{"compound": "K3Ni2F7", "space_group": "I4/mmm", "system": "Sr substituting for K (9-fold site), 1 in 6", "method": "GGA-PBEsol", "remark": "not the ground state", "net spin moment of the cell [μB]": 7, "largest spin moment on one atom [μB]": 1.558}
{"compound": "HfAg2Cl6", "space_group": "P-31m, #162", "system": "2D sheet, 3 layers", "method": "HSE06+D3", "calculated band gap [eV]": 4.1}
{"compound": "HgZn4S3Te2", "space_group": "Cm", "system": "neutral S vacancy (site 2 of 3), 30-atom cell, from the pure elements", "method": "GGA-PBEsol", "formation energy [eV]": 3.4}
{"compound": "NiSr2O3Cl (100)", "space_group": "P4/nmm, #129", "system": "3.8 Å film", "method": "DFT-LDA", "density of states within about 0.2 eV of the Fermi level [states/eV per atom]": 0.427, "spin polarisation near the Fermi level [%]": -7.54, "largest spin moment on one atom [μB]": 0.781}